HfNCl in R-3m, at 300 K by r2SCAN+rVV10 -> lattice thermal conductivity κ_L 13 W/m·K, phonon thermal conductivity of the isotopically pure crystal 13 W/m·K, κ_L at 100 nm grain size 8.1 W/m·K, lattice component of thermal diffusivity 6.4 mm²/s, C_V 1.97 MJ/(m³ K), anharmonic phonon line width in % of frequency (heat-capacity-weighted average) 0.84
BaV₂(P₂O₇)₂ in No. 2, at 600 K by r2SCAN+U -> lattice thermal conductivity κ_L 1.9 W/m·K, phonon thermal conductivity of the isotopically pure crystal 1.9 W/m·K, κ_L at 100 nm grain size 1.7 W/m·K, lattice component of thermal diffusivity 0.73 mm²/s, C_V 2.61 MJ/(m³ K), anharmonic phonon line width in % of frequency (heat-capacity-weighted average) 3.4